compound  symmetry  method  remark  E_form [eV atom⁻¹]
NaBa2CsCl6  R3  SCAN  doubtful: it includes the strain energy of another functional's geometry  -2.55
MgScPt  I4mm  PET-OMat-S (machine-learned potential)  -  -0.78